Q: What does r²SCAN+rVV10 give for AcCdBiO (P4/nmm)?
A: The volume per atom is 24.9 Å^3/atom.

Q: What does r²SCAN+rVV10 give for C12H18O2S (P-1)?
A: The energy separation ΔE to the next valence band is 0.03 eV.